{"formula": "Ce2O2S", "sg": "P-3m1", "xc": "MS0", "net magnetization [μB/atom]": 0.40}
{"formula": "FePO4", "sg": "P-1", "xc": "r2SCAN", "unit-cell edge length a [Å]": 5.268, "unit-cell parameter b [Å]": 5.319, "c-axis length [Å]": 6.337}
{"formula": "CaRuIrSi2", "sg": "I-4m2", "xc": "r2SCAN+SOC", "formation enthalpy [eV per atom]": -0.92}
{"formula": "RuCo6Zn", "sg": "P4/mmm", "xc": "PBEsol", "cell volume per atom [A^3/atom]": 10.9}